First-principles data

We ran ωB97M-V//ωB97X-D3(BJ) on the gas-phase dissociation RuMeCl2⁻ → RuMeCl + Cl⁻ (remark: not checked against measurements; a ground state's spin is unsure) and found that its dissociation energy at 0 K is 2.66 eV.
We ran ωB97M-V//ωB97X-D3(BJ) on the reaction AlOF2⁺(g) → AlF2(g) + O⁺(g) (remark: not checked against measurements; unsure, as CCSD(T) disagrees) and found that its dissociation energy at 0 K is 6.39 eV.